| compound | space group | case | functional | remark | relaxation volume of one I interstitial [Å^3] |
|---|---|---|---|---|---|
| TiMoAl6 | P4/mmm | point defect I(i) | DFT-r2SCAN | with one Al atom pushed out of its site | 39.3 |